1. Hf2Zr2S3Se5 [P1], P substituting for Se (site 4 of 5), 1 in 10: r2SCAN+D3(BJ)-ATM (remark: doubtful: it includes the strain energy of another functional's geometry) ΔE_sub 2.25 eV
2. BaZnTiSe4 [P4/nbm], (100) surface, 4.1 Å film: DFT (PBEsol) computed energy gap 1.91 eV